Computed values

According to r²SCAN, Cu$_3$InS$_3$ (space group No. 148) has a theoretical lowest direct bandgap of 0.41 eV.